First-principles data

## orthorhombic LuCuSnS3 in Cmcm, no. 63
r²SCAN, of the electrons alone, at long wavelengths results
n: 3.150
birefringence Δn: 0.238